First-principles data

clean NiSi(010) (Pnma setting, b the shortest axis), surface Ni atom (bonded to 5 Si, and to C and Ni of the adsorbate; 0.3 Å above the adsorbate-free surface's top heavy atom) beside intact adsorbed Ni(CO)4, adsorption density 0.89 nm⁻²
functional: r2SCAN ΔSCF on r2SCAN+rVV10 geometries
remark: its lab check passed, but had no case like this; the thin slab distorts; the surface is metastable, as it has a lower form; partly dissociated, with a bond stretched by over 18%; at best metastable, as a reacted form is lower
Ni 2p3/2 relative binding energy (substrate line set to zero): -0.35 eV
Ni 2p3/2 BE shift from the substrate line (initial-state part only): -0.17 eV
final-state (screening) contribution to the Ni 2p3/2 binding energy shift from the substrate line: -0.18 eV

Ni(111) (clean surface), surface Ni atom (bonded to 9 Ni, and to Cl of the adsorbate; level with the adsorbate-free surface's top heavy atom; one of 3 alike) beside reacted MoO2Cl2 (split into ClMoO2 (on Ni) and Cl (on Ni)), adsorption density 1.20 nm⁻²
functional: r2SCAN ΔSCF on r2SCAN+rVV10 geometries
remark: its lab check passed, but had no case like this; other products may be lower; about the mean of a spin-split line
Ni 2p3/2 relative binding energy (substrate line set to zero): -0.22 eV
Ni 2p3/2 BE shift from the substrate line (initial-state part only): -0.30 eV
final-state (screening) contribution to the Ni 2p3/2 binding energy shift from the substrate line: 0.08 eV